First-principles data

## SiO2 on a Si(001) substrate (model #3), Si dangling bond (backed by three Si, a centre of the Pb family) near the interface, 0.9 Å into the Si from interface 1, total charge +1, reaction: Si-F → bare Si + F in a nearby bond
DFT (r2SCAN) results
remark: one path at one site in one model; not checked against measurements
E_FS relative to neutral passivated site + hole at Si VBM: 1.72 eV

## Si_2O≡Si dangling bond near the Si(001)/HfSiO4 interface, 0.6 Å into the Si from interface 2, the lower (001) face of Si against HfSiO4, total charge +1, reaction: Si-H → bare Si + H in a nearby bond
HISS results
remark: one path at one site in one model; the products have a lower arrangement; the same calculation in HSE06 missed its lab check
E_FS relative to neutral passivated site + hole at Si VBM: 1.71 eV